Simulation summary

We ran DFT-PBEsol on wurtzite BP in P63mc and found that its highest Gamma-point phonon wavenumber of the calculated cell is 806.9 cm-1.

We ran DFT (LDA) on Nb in Im-3m (-3% uniaxial strain along [110], other dimensions held) and found that its average DOS within approximately ±0.2 eV of the Fermi level is 1.480 states/eV per atom and its average band velocity magnitude at E_F is 5.700 10⁵ m/s.